Calculated properties

Calculations on monoclinic GaLiI3 (#11) with r2SCAN + SOC yield a spin-splitting energy ΔE (VB) of 0.00 meV, a valence-band spin-splitting strength α_v of 0.00 eV Å, a magnitude of the conduction-band spin splitting of 0.00 meV and a SOC-induced spin-splitting parameter α (conduction band) of 0.00 eV Å.
With r2SCAN+rVV10, we obtain for monoclinic SnY4SbTe2 (#10) a σ_abs/V for a small spherical nanoparticle in water at λ = 400–700 nm of 14 μm²/μm³ and a σ_abs/V for a small spherical nanoparticle in water at λ = 700–1350 nm of 6.5 μm²/μm³.